DFT results

When a (110) slab of Al₃Pt₂Rh in P4/mmm (4.1 Å slab) is calculated with PBEsol+DMFT, the largest local d moment surviving at long times in the paramagnet is 0.097 μ_B, the instantaneous d-shell moment (maximum over sites) is 1.111 μ_B and the quasiparticle mass renormalisation is 1.050. When a (112̄0) slab of GaZn₃La₄ in R3̄m (7.8 Å slab) is calculated with GGA-PBEsol, the density of states N(E) averaged over approximately E_F ± 0.2 eV is 0.827 states/eV per atom. When Zn₂Se₃O in Pn3̄m is calculated with MACE-MPA-0 (machine-learned potential), the largest normal-mode wavenumber at the simulation cell's Brillouin-zone center is 205.1 cm-1. We ran LDA on Ga₂Au₈Sb in C2/m and found that its mean atomic volume is 17.4 Å³ per atom. When the (110) surface of VRh in P4/mmm (9.5 Å film) is calculated with vdW-DF, the calculated electronic band gap is 0.00 eV. When a copper-on-palladium substitution in Pd₂Ta in Immm (site fraction 1/18) is calculated with HSE06 (remark: doubtful: the cells may differ in a second way, such as a distortion that only some of them made, so their differences needn't come from the stated change), the energy of substitution is 0.93 eV. We ran r²SCAN on the (11-20) surface of La2CoRhO6 in R-3 (11.2 Å film) and found that its surface energy is 1.16 J/m^2. When a (010) slab of CuYCaTe₃ in P2₁/m (4.2 Å slab) is calculated with BLYP (remark: doubtful: it includes the strain energy of another functional's geometry), the surface energy is 0.28 J/m^2. When V4Fe4Ir5 in I4/m is calculated with r²SCAN, the mean atomic volume is 12.7 Å³ per atom. We ran r²SCAN+SOC on a (0001) slab of Pt₃Te₈ in R3̄ (10.8 Å slab) and found that its density of states N(E) averaged over approximately E_F ± 0.2 eV is 0.410 states/eV per atom. When the (110) surface of CaNiGa2 in Cmcm (7.4 Å film) is calculated with GGA-PBEsol, the work function Φ is 3.98 eV. When neutral antisite platinum on the aluminum sublattice in Al₄PtSi in P4/mmm (relative to the pure elements, supercell of 24 atoms) is calculated with LDA (remark: doubtful: it includes the strain energy of another functional's geometry), the E_form is -0.56 eV.